Simulation summary

[scalar-relativistic r2SCAN] isolated system of one neutral hafnium atom and one neutral thallium atom, lowest-energy spin-unrestricted solution found: expectation value of S² (1.6 Å apart) = 3.77, expectation value of S² (1.8 Å apart) = 1.39, expectation value of S² (2 Å apart) = 1.24, expectation value of S² (2.2 Å apart) = 1.14, expectation value of S² (2.4 Å apart) = 3.99, expectation value of S² (2.6 Å apart) = 3.94